Mo2SiSe2S4 (space group P-3m1), temperature: 300 | Boltzmann equation in r2SCAN+rVV10 | directionally averaged κ_L at 300 K (r2SCAN, with vdW corrections for layers and chains) 37.1 W/m-K | κ_lat along the lowest-conductivity axis (T = 300 K, BTE, r²SCAN) 1.06 W/m-K | lattice thermal conductivity anisotropy ratio κ_max/κ_min at 300 K (BTE, r2SCAN) 51.99 | average relative linewidth ⟨Γ/ω⟩ at 300 K from the r2SCAN phonon Boltzmann equation 0.40 % | fraction of the phonon thermal conductivity carried by interband tunneling at 300 K (r2SCAN BTE) 0.00 %